DFT-HSE06 run on baddeleyite-type HfO₂, complex formed by a H interstitial and Sr on the Hf site, net spin 0 μB at charge +1 and 1 μB at charge 0 (remark: one charge is never the lowest (negative U); from an extrapolated curve; such barriers missed their lab check, and real ones can be far lower) finished: electron capture barrier Eb (classical, CCD, initial charge state q = +1) = 0.02 eV, electron capture barrier from Marcus theory (initial charge state +1) = 0.08 eV
RPBE on r2SCAN+rVV10 geometries run on wurtzite AlN(0001) film sandwiched between O-terminated IrO₂(100) electrodes under short-circuit conditions, 8 cation planes thick, rutile IrO2 strained to fit the film, single domain (remark: not checked against measurements; an electrode reconstructed; an interface reacted) finished: out-of-plane internal field E_int in the film (positive if parallel to the polarization) = -1.4 MV/cm
transition-state theory on HSE06-D3(BJ)//r2SCAN+rVV10 run on a-Al₂O₃ slab with 7.2 surface OH per nm², Mo(CO)6 adsorbed on a full inhibitor layer of benzenethiol (bound by PhSH + OH* → C6H5S* + H2O; 2.7 per nm²), 1.11 nm² cell (remark: not checked against measurements; one patch of a glass that a learned potential made; the slab has a lower form; with estimated vibrations) finished: Ea(molecular desorption, 250 °C) in the Arrhenius rate law = 0.85 eV, log10 of the rate constant for non-dissociative desorption in s⁻¹ at 150 °C = 6.3, log10 of the rate constant for non-dissociative desorption in s⁻¹ at 250 °C = 8.2, log10 of the rate constant for non-dissociative desorption in s⁻¹ at 350 °C = 9.5
r2SCAN on HSE06 geometries run on monoclinic ZrO2 (P21/c), interstitial O, charge +1, spin 1/2, about C1 symmetry, nucleus: O with 3 Zr at 2.06 to 2.15 Å and 1 O at 2.32 Å, 2.32 Å from the atom with the most spin (remark: this charge is never the stable one) finished: ¹⁷O CQ = 1.09 MHz, Voronoi spin population of the atom = 0.111 electrons
DFT-r2SCAN run on a-Ga₂O₃, O atom (neighbours Ga at 1.89 Å (which has 4 O), Ga at 1.95 Å (4 O), Ga at 1.99 Å (5 O); H at 1.54 Å; 1.54 Å from the defect) with the most spin in its sphere at interstitial H (charge 0; as H on metal; nearest metals Ga at 1.8 Å, Ga at 1.9 Å, Ga at 2.4 Å, Ga at 2.9 Å and Ga at 3.0 Å) (remark: a learned potential made the glass; the structure isn't a minimum in HSE06; this form is never the stable one in HSE06) finished: s contribution to the local spin moment in the PAW sphere = 0.019 electrons, atomic p spin population (PAW sphere) = 0.206 electrons
RPBE//rev-vdW-DF2 run on surface step Ru(C₂H₅)* + H* → Ru* + C₂H₆* on a Ru(0001) surface (remark: only an estimate, as no saddle converged) finished: E_act vs. separately adsorbed reactants = 0.75 eV
r2SCAN+rVV10 run on α-cristobalite SiO₂(101) surface with a single-silanol density of 4.9 nm⁻², reaction O-Si(SiCl3)Cl2* + NH3 → O-Si(SiCl3)Cl(NH2)* + HCl (co-reactant's ligand exchange; following O-H* + Si2Cl6 → O-Si(SiCl3)Cl2* + HCl; the grafted Si is bonded to one O of the surface; SiCl3 = trichlorosilyl), 1.63 nm² cell finished: Si-N bond length of the newly formed bond in the product = 1.72 Å, H-O bond length of the newly formed bond in the product = 0.99 Å
ωB97M-V//r2SCAN+rVV10 run on fluorinated anatase TiO2(101), with 10.3 F per nm², reaction Ti(acac)3* + F* → Ti vacancy + TiF(acac)3(g) at a top Ti atom (originally bonded to 4 O and 2 F), 1.16 nm² cell (remark: not checked against measurements; a state may be metastable; crowded by its periodic images) finished: E_des(etch product) = 3.62 eV
ωB97M-V//ωB97X-D3(BJ) run on the gas-phase silylation Zn(C2H5)2 + SiH4 → Zn(C2H5)(SiH3) + C2H6 (remark: not checked against measurements) finished: activation enthalpy at 298 K relative to the separated reactants on the singlet surface = 172.5 kJ mol⁻¹
ωB97X-D3(BJ) run on gaseous SiHMe(OEt)2, name: diethoxy(methyl)silane (DEMS) finished: Si partial atomic charge (Hirshfeld) = 0.45 e, q_Hirshfeld(terminal H on central Si) = -0.09 e, methyl ligand charge (Hirshfeld) = -0.07 e, Hirshfeld charge on each ethoxo ligand = -0.15 e
LAK + Landauer transport run on asymmetric 22.6° grain boundary (13 -11 3)/(7 13 -9) (Σ13) in CsCl-type RuAl (remark: the same calculation in r2SCAN missed its lab check on pure metals' clean boundaries) finished: specific resistance (resistance × area) = 1.34 fΩ m², electron reflection coefficient R (mean), (13 1̄1 3) side incidence = 64.6 %, electron reflection coefficient R (mean), (7 13 9̄) side incidence = 64.7 %, G/A (Landauer) = 0.4833 ×10¹⁵ S/m²
DFT-HSE06 run on tetragonal TiPbO₃, Bi on the Pb site finished: shortest Bi–O separation, defect charge +1 = 2.25 Å, off-centre displacement of the Bi atom at charge +1 = 0.20 Å, shortest Bi–O separation, defect charge 0 = 2.25 Å, off-centre displacement of the Bi atom at charge 0 = 0.19 Å
rev-vdW-DF2//r2SCAN+rVV10 run on CuCl₂(001) facet, reaction Cu(py)* + 2 Cl* → Cu vacancy + CuCl2(py)(g) (py = pyridine) at a top Cu atom (originally bonded to 4 Cl), 1.67 nm² cell (remark: not checked against measurements; a lower magnetic state may exist; a state may be metastable; its electronic state is in doubt) finished: E_des(etch product) = 1.91 eV
r2SCAN + T-matrix and Boltzmann transport run on zincblende GaP, Mg on the Ga site, charge -1, no free-carrier scattering, 1e20 defects/cm³ (remark: this method missed its lab check on dopants that give free carriers) finished: LTC at 300 K with the defect modelled solely by its mass difference ΔM = 76.9 W/m-K
B2GP-PLYP-D3(BJ)//ωB97X-D3(BJ) run on gas-phase dissociative electron attachment e⁻ + InMe2Ph → InMe2 + Ph⁻ (remark: not checked against measurements) finished: thermochemical reaction threshold ΔE(0 K) = 2.19 eV
r2SCAN ΔSCF run on amorphous Ga-Zn-O with Ga:Zn = 1:1, O atom (neighbours Ga at 1.83 Å (which has 4 O), Ga at 1.94 Å (5 O), Ga at 2.00 Å (5 O)), defect-free, quenched sample 1 (remark: not checked against measurements; a learned potential made the glass) finished: O 1s binding energy relative to the average for oxygen in the defect-free film = -0.03 eV